First-principles data

r2SCAN meta-GGA gives YMn2CP (Cmcm) a shortest Mn–C bond length of 1.87 Å, a shortest Mn–P bond length of 2.39 Å and a shortest Y–C bond length of 2.57 Å.

r2SCAN+U gives Na$_{2}$YMoF$_{8}$ (#10) a formation energy of -3.40 eV/atom.

r2SCAN+rVV10 gives Rb2SrZrSe4 (P2/m) an electron DOS mass m$_{de}$ of 1.1 m₀, an effective density of states in the conduction band at 300 K of 2.9e+19 cm⁻³, an energy difference between the first and second conduction bands of 1.02 eV, an effective mass of a hole (m*$_{h}$) of 0.60 m₀, a density of states effective mass of holes of 0.78 m₀ and an effective density of states for holes at T = 300 K of 1.7e+19 cm⁻³.

r2SCAN meta-GGA predicts that PdInSb (#131) has a C$_{11}$ of 114 GPa, a C$_{12}$ of 71.6 GPa, a C$_{13}$ of 75.5 GPa, a C$_{33}$ of 126 GPa, a C$_{44}$ of 22.0 GPa and a C$_{66}$ of 29.7 GPa.

r2SCAN meta-GGA predicts that KCuPO4 (Cmce) has an electron effective mass m* of 12.00 m₀.

r2SCAN meta-GGA predicts that Li$_{2}$AgAsO$_{4}$ (#121) has a splitting of the top two valence bands of 0.81 eV.

r2SCAN meta-GGA gives FePt$_{6}$Zn (#123) a J$_{s}$ of 0.47 T and a spin polarization of the density of states at the Fermi level of 17 %.

r2SCAN+rVV10 predicts that KInSe (#63) has a hole effective mass along [001] of 0.039 m₀, a hole effective mass along [010] of 1.3 m₀ and a hole effective mass along the a axis of 2.8 m₀.